Computed values

| formula | system | method | remark | net N GPC at 200 °C [atoms/nm²] | net Ti GPC at 200 °C [atoms/nm²] | net N GPC at 300 °C [atoms/nm²] | net Ti GPC at 300 °C [atoms/nm²] |
|---|---|---|---|---|---|---|---|
| thermal ALD of TiN on N/Ti-terminated TiN(100) from Ti(CH3)Cl3, then (CH3)3CNH2 | doses: 10 Pa for 2 s then 100 Pa for 10 s, with 5 s purges | a mean-field microkinetic model on rev-vdW-DF2 (worse than guessing on published processes) | this model missed its lab check; the model lacks some of a nitride's states, so a lack of growth may be false; growth from the precursor alone may be false; the model has no sink for the precursor's carbon, so any that stays limits growth; no growth of TiN, with solid C favoured; that may be false, as this functional puts deposition too far uphill | 0.00 | 0.00 | 0.00 | 0.00 |